formula, case, method, remark, result
amorphous SiO₂ with 4.1 OH/nm², "Si2H6 adsorbed, 1.45 nm² of surface per supercell", transition-state theory on HSE06-D3(BJ)//r2SCAN+rVV10, not checked against measurements; one patch of a glass that a learned potential made; the slab has a lower form, Arrhenius desorption activation energy of the intact molecule at 250 °C 0.55 eV; base-10 logarithm of the rate constant for desorption of the intact molecule in s⁻¹ at 150 °C 8.8; base-10 logarithm of the rate constant for desorption of the intact molecule in s⁻¹ at 250 °C 10.1; base-10 logarithm of the rate constant for desorption of the intact molecule in s⁻¹ at 350 °C 10.9; base-10 logarithm of the rate constant for desorption of the intact molecule in s⁻¹ at 450 °C 11.5
amorphous Si₃N₄ with surface densities of 4.3 NH₂ and 4.3 NH per nm², "SiH4 adsorbed, 1.16 nm² of surface per supercell", transition-state theory on r2SCAN+rVV10, not checked against measurements; one patch of a glass that a learned potential made; the slab has a lower form, Arrhenius desorption activation energy of the intact molecule at 250 °C 0.26 eV; log10(ν_des / s⁻¹) for desorption of the intact molecule at 250 °C 14.7; base-10 logarithm of the rate constant for desorption of the intact molecule in s⁻¹ at 150 °C 11.6; base-10 logarithm of the rate constant for desorption of the intact molecule in s⁻¹ at 250 °C 12.2; base-10 logarithm of the rate constant for desorption of the intact molecule in s⁻¹ at 350 °C 12.6; base-10 logarithm of the rate constant for desorption of the intact molecule in s⁻¹ at 450 °C 12.8